Calculated properties

Cd4HgS2Se3 (R3m), (11-20) surface, 6.4 Å film
functional: HSE06
CBM depth below vacuum: 3.95 eV

potassium sodium vanadium selenide (KNa₂VSe₄) (No. 121), (1 0 0) surface, 3.7-Å-thick slab
functional: PET-OMAD-S (machine-learned potential)
surface energy per unit area: 0.25 J/m^2

sodium barium ruthenium oxide (NaBa₃Ru₂O₉) (No. 164), Cs replacing Ba (site 1 of 2), substituted fraction x = 1/6
functional: HSE06
density of states N(E) averaged over approximately EF ± 0.4 eV: 0.404 states/eV per atom

Sc₄CBi₂ (No. 139)
functional: PBEsol
remark: doubtful: it relaxed to a cell whose proportions differ from the given one's by over 8%
V/N: 21.2 Å³ per atom

Ti-Ni-Cu compound TiNi₄Cu₃ (No. 139)
functional: r2SCAN
V/N: 11.3 Å³ per atom

zinc lead titanium nitride (ZnPbTi₄N₂) (No. 187), In replacing Ti (site 2 of 2), substituted fraction x = 1/16
functional: HISS
density of states N(E) averaged over approximately EF ± 0.4 eV: 0.384 states/eV per atom

palladium telluride (Pd₃Te₂) (No. 155)
functional: r2SCAN+rVV10
density of states N(E) averaged over approximately EF ± 0.2 eV: 0.325 states/eV per atom

silver zinc aluminum oxide (AgZn₂AlO₄) (No. 121)
functional: PBEsol+D3(BJ)
calculated widest gap in the density of states around EF: 0.224 eV
calculated HOMO-LUMO gap: 0.224 eV

Ru-Ni compound Ru₄Ni (No. 71), (0 1 0) surface, 5.5-Å-thick slab
functional: HSE06
calculated E_gap: 0.00 eV

Ag-Al compound Ag₅Al₄ (No. 139)
functional: r2SCAN+D3(BJ)
density of states N(E) averaged over approximately EF ± 0.4 eV: 0.311 states/eV per atom

LiH₂N (No. 15), nanosheet, number of layers: 3
functional: r2SCAN+D3(BJ)
ionization energy: 4.54 eV

Zr-Cu-In compound ZrCu₂In, film with its surfaces parallel to the (110) planes, film thickness ~9 Å
functional: PBEsol
density of states N(E) averaged over approximately EF ± 0.2 eV: 0.503 states/eV per atom

zirconium nitride (Zr₃N₂) (No. 160), (112̄0) surface, 6.4-Å-thick slab
functional: HSE06
calculated E_gap: 0.00 eV

wurtzite-kesterite ZnCu₂SiS₄
functional: HSE06
calculated widest gap in the density of states around EF: 3.048 eV
calculated HOMO-LUMO gap: 3.048 eV
expt.: ZnCu2SiS4 (orthorhombic, wurtzite-derived, Pmn21): band gap = 3.04 eV

calcium nickel oxide (CaNiO₃) (No. 167)
functional: PBEsol
density of states N(E) averaged over approximately EF ± 0.2 eV: 0.569 states/eV per atom
GH: 28.73 GPa
isotropic Young's modulus in the Voigt–Reuss–Hill (VRH) scheme: 81.77 GPa
single-crystal elastic constant C11: 283.9 GPa
single-crystal elastic constant C12: 164.8 GPa
single-crystal elastic constant C13: 114.3 GPa

La-Au compound LaAu (No. 62)
functional: PBEsol
V/N: 26.4 Å³ per atom

FeRbS₂O₈ (No. 147), neutral O-site vacancy (4-fold site), 36-atom simulation cell
functional: r2SCAN
remark: not the ground state
total spin moment per cell: 15 μB
largest local magnetic moment (spin contribution): 4.095 μB

HfPtTe4 (P-3m1)
functional: r2SCAN+rVV10
remark: doubtful
density of states N(E) averaged over approximately EF ± 0.4 eV: 0.214 states/eV per atom

ordered LiBa₀.₅Ca₀.₅Bi (No. 12)
functional: HSE06
lattice parameter along the a axis: 8.527 Å
length of lattice vector b: 4.927 Å
length of lattice vector c: 8.374 Å
ρ_calc: 5.751 g/cm3
mean NN distance: 3.060 Å
average bond length from Ca to its 12 closest atoms: 3.288 Å

Ba3CaRh8In4 (R-3m)
functional: SevenNet-l3i5 (machine-learned potential)
incompressibility: 48 GPa

La-Ga compound LaGa₂ (No. 191)
functional: AM05
density of states N(E) averaged over approximately EF ± 0.4 eV: 0.609 states/eV per atom

Ag-Cu-Au-Sn compound AgCu₂AuSn₂ (No. 63)
functional: HSE06
density of states N(E) averaged over approximately EF ± 0.4 eV: 0.265 states/eV per atom

cobalt carbide (Co₂C) (No. 58), (1 1 0) surface, 9.1-Å-thick slab
functional: PBEsol+DMFT
calculated E_gap: 0.00 eV

cesium palladium hydride (Cs₂PdH₂) (No. 58), (0 0 1) surface, 13.6-Å-thick slab
functional: r2SCAN
calculated smallest valence-to-conduction band gap at the same k-point: 1.959 eV

ordered PbS₀.₅Se₀.₅ (No. 69), (0 1 0) surface, 15.0-Å-thick slab
functional: PBEsol
CBM depth below vacuum: 3.76 eV

ordered Cs₀.₅Rb₁.₅IrClBr₅ (No. 25)
functional: PBEsol
magnetic moment: 0.11 Bohr magnetons per atom

Ag₃Ti₃Hf₃HgMg₂ (No. 35)
functional: TM
density of states N(E) averaged over approximately EF ± 0.4 eV: 0.625 states/eV per atom
mixing energy relative to MgHfTiAg and HgHfTiAg in the P4mm structure: -18.51 meV per atom

Cr-Ir-Rh compound CrIr₂Rh (No. 40), Pd replacing Rh, substituted fraction x = 1/8
functional: PBEsol
energy of substitution: 0.61 eV

ordered Ge₀.₅Si₂.₅C (No. 156), P replacing C (next to 4 Si), substituted fraction x = 1/8
functional: r2SCAN
lattice parameter along the a axis: 3.498 Å
length of lattice vector c: 11.85 Å
avg. dopant–NN distance (4 neighbors): 2.351 Å
volume change per atom: 4.232 %

ordered CrS₁.₅Se₀.₅ (No. 156), neutral Se antisite on the Cr site (next to 3 S and 3 Se), 24-site supercell, all Δμ = 0 relative to the elemental phases
functional: LAK
remark: doubtful: it includes the strain energy of another functional's geometry
defect formation enthalpy ΔHf: 4.16 eV

strontium chromium fluoride (SrCrF₆) (No. 166)
functional: PBEsol+SOC
magnetic moment: 0.25 Bohr magnetons per atom

MgZn7SeTe7 (Pmm2)
functional: r2SCAN+D3(BJ)-ATM
electron band mass: 0.13 m0